At the hybrid DFT (HSE06) level, magnesium selenide (P4<sub>2</sub>/mnm) shows a V/N of 27.5 Å³/atom.
According to DFT-PBEsol, TiMoGe<sub>2</sub>Si<sub>2</sub> (Amm2) has a density of states within about 0.2 eV of the Fermi energy of 0.421 states/eV per atom.